DFT (PBEsol) run on rhombohedral Co3BeTa2 (space group R-3m, #166), on the lattice of Ta2BeNb3 finished: theoretical band gap = 0.00 eV
DFT (PBEsol) run on Mo3AsP2 (space group P-62c) finished: theoretical band gap = 0.00 eV